Computed values

We ran ωB97X-D3(BJ) on the gas-phase oxidative addition NbCp(CO)3 + HI → NbHCpI(CO)3 and found that its Nb Hirshfeld charge (product) is 0.34 e.